RPBE on r²SCAN geometries predicts that an V atom occupying an Ti site in amorphous Ti42C17N41 (mean over sites) (remark: not checked against measurements; a learned potential made the glass; sites were chosen for an easy hop of the host's atom) has an attractive interaction energy with a neighbouring Ti vacancy (negative if repulsive) of 0.10 eV, a vacancy-mediated migration barrier into an adjacent Ti vacancy of 1.59 eV and a vacancy-hop activation energy relative to Ti self-diffusion (migration barrier difference minus binding energy) of 0.16 eV.